According to r²SCAN+D4, Mg substituting for In (next to 2 As and 2 Sb) in In3Al3As4Sb2 [P2] (1 in 6) has a calculated E_gap (HOMO-LUMO) of 0.000 eV.
According to SOGGA11-X, K substituting for Ba in Ba2NbIrO6 [Fm-3m] (1 in 8) has a calculated E_gap (HOMO-LUMO) of 0.000 eV and a largest on-site spin moment of 0.159 μ_B.